{"formula": "ThReB4", "sg": "#65", "case": "electrons in the conduction band", "xc": "r2SCAN + spin-orbit coupling", "remark": "The undoped crystal's own electrons and holes change the coefficient by 10 μV/K or more up to 10²¹ per cm³ at 300 K, up to 10²¹ at 600 K and up to 10²¹ at 900 K, and the second set's often at heavier doping and lower temperature too. Those values hang on the overlap, and on giving electrons and holes the same relaxation time. r2SCAN can close a real gap. HSE06 gives these bands no gap", "Seebeck coefficient S at room temperature and doping concentration 1e+18 cm⁻³ [μV K⁻¹]": -7, "Seebeck coefficient S at room temperature and doping concentration 1e+19 cm⁻³ [μV K⁻¹]": -7, "Seebeck coefficient S at room temperature and doping concentration 1e+20 cm⁻³ [μV K⁻¹]": -7, "Seebeck coefficient S at room temperature and doping concentration 1e+21 cm⁻³ [μV K⁻¹]": -4}
{"formula": "matlockite-type LaOCl", "case": "electrons in the conduction band", "xc": "r2SCAN + spin-orbit coupling", "Seebeck coefficient S at room temperature and doping concentration 1e+18 cm⁻³ [μV K⁻¹]": -467, "Seebeck coefficient S at room temperature and doping concentration 1e+19 cm⁻³ [μV K⁻¹]": -273, "Seebeck coefficient S at room temperature and doping concentration 1e+20 cm⁻³ [μV K⁻¹]": -106, "Seebeck coefficient S at room temperature and doping concentration 1e+21 cm⁻³ [μV K⁻¹]": -25}
{"formula": "Ba2OBr2", "sg": "Ibam", "case": "electrons", "xc": "HSE06 + spin-orbit coupling", "Seebeck coefficient S at room temperature and doping concentration 1e+18 cm⁻³ [μV K⁻¹]": -424, "Seebeck coefficient S at room temperature and doping concentration 1e+19 cm⁻³ [μV K⁻¹]": -232, "Seebeck coefficient S at room temperature and doping concentration 1e+20 cm⁻³ [μV K⁻¹]": -80}
{"formula": "CsLi2Cl3", "sg": "Pbcn", "case": "electrons", "xc": "HSE06 + spin-orbit coupling", "Seebeck coefficient S at room temperature and doping concentration 1e+18 cm⁻³ [μV K⁻¹]": -380, "Seebeck coefficient S at room temperature and doping concentration 1e+19 cm⁻³ [μV K⁻¹]": -192, "Seebeck coefficient S at room temperature and doping concentration 1e+20 cm⁻³ [μV K⁻¹]": -57}